With r²SCAN+D3(BJ), we obtain for TiAsPO6F2 (space group P3m1, trigonal) (remark: doubtful: the cell and its end members may not have kept one structure) an enthalpy of mixing ΔH_mix from the P-3m1 end members TiP2O6F2 and TiAs2O6F2 of 7.544 meV/atom.